1. BiGa2Se4 (space group P4/nnc, #126), start: r²SCAN: GW (G0W0 from r2SCAN) calculated electronic band gap 3.08 eV
2. FeSbSe (space group P21/c, #14), start: r²SCAN: G0W0 from r2SCAN lowest direct Eg^QP (G0W0 from r2SCAN) 0.85 eV, minimum direct gap minus fundamental gap from G0W0 on top of r2SCAN 0.02 eV
3. RbCdAuS2 (space group Pcca, #54): HISS calculated HISS band gap 3.34 eV, calculated HISS minimum direct gap minus fundamental gap 0.40 eV [experiment: RbCdAuS2 (orthorhombic): band gap = 2.81 eV]
4. Gd4C2Cl5 (space group Immm, #71): r2SCAN compression modulus 42 GPa
5. TlTeS (space group P1, #1): r2SCAN+rVV10 compression modulus 19 GPa
6. Os3Pt (space group I4/mmm, #139): r2SCAN magnetic moment 0.00 μ_B/atom
7. RuMo2Se4 (space group P-1, #2): GLLB-SC calculated difference between the direct and fundamental band gaps (GLLB-SC) 0.00 eV
8. ordered Mg0.75Cd0.25 (space group Pm-3m, #221): r2SCAN+rVV10 ΔHf -0.05 eV per atom [experiment: CdMg3 (P63/mmc): formation enthalpy = -22.6 kJ/mol (298 K)]
9. La3Si2O(110) slab (space group C2/c, #15): r2SCAN+rVV10 E_surf 0.92 J/m^2
10. Cu6Al5(111) slab (space group Cmmm, #65): BEEF-vdW, on RPBE's structures ΔE_ads of S* (DFT, BEEF-vdW) -1.53 eV
11. CaAuSb (space group F-43m), (100) surface: RPBE RPBE ΔE_ads(*H) 0.35 eV, RPBE-calculated adsorption energy E_ads for OOH 2.94 eV, ΔE_H* − ΔE_OOH* from RPBE -2.59 eV
12. Zr7IrO16 (space group P1, #1): r2SCAN compression modulus 136 GPa
13. Sc5Te4 (space group I4/m), (110) surface: r2SCAN+rVV10 E_surf 0.54 J/m^2
14. MgCrO4 (space group Cmcm): DD-RSH-CAM calculated electronic band gap 5.64 eV
15. Heusler Ni2VGa: r2SCAN ΔHf -0.30 eV per atom
16. NaZr2AsTe2 (space group R-3m): LDA ρ_calc 6.25 g/cm^3, signed distance to the hull of all other phases (positive above) -52 meV atom⁻¹, N(EF) 0.29 per eV per atom
17. zinc-blende Ge0.5Si0.5(110) slab: HSE06, as a correction to r2SCAN ionisation potential at the HSE06 level 5.12 eV, HSE06 electron affinity 4.03 eV
18. Rb2SnAs2 (space group Ibam, #72): an optimally tuned hybrid (PBE-based) short-range HFX fraction αSR (tuned) 24.5 %, Wannier spread Ω of the orbital used for tuning 3.55 Å²
19. Pt3Cd2Ga (space group R-3m, #166): r2SCAN ΔHf -0.51 eV per atom
20. TaV (space group Cmmm, #65): r2SCAN ΔHf 0.05 eV per atom
21. Pt6ZnIn (space group Fm-3m, #225): r2SCAN ΔHf -0.38 eV per atom
22. BaRh2Si9 (space group C2/c, #15): PBEsol modulus of elasticity in shear 74 GPa, Young's modulus (Y) 185 GPa
23. Mg2CrN3 (space group Cmc21), neutral N vacancy: r2SCAN+rVV10 total magnetic moment change ΔM upon vacancy formation 1 μ_B
24. Ba3Pb2MgO8 (space group Pm): DD-r2SCANH with spin-orbit coupling calculated electronic band gap 3.29 eV